Computed values

With ωB97M-V//r²SCAN+rVV10, we obtain for the ligand transfer F* + BBr3 → Br* + BFBr2, which hands Br to a top Hf atom (originally bonded to 5 F and 3 O) on fluorine-terminated m-HfO2(-111) with a F surface density of 18.3 nm⁻² (1.31 nm² cell) (remark: r2SCAN+rVV10 missed its lab check on barriers; a lower path may exist; a surface atom is also pulled from its site; the product has a lower form; the starting site has a lower form; the surface is metastable, as it has a lower form) an overall barrier including desorption (largest rise from any state to a later one) of 0.92 eV.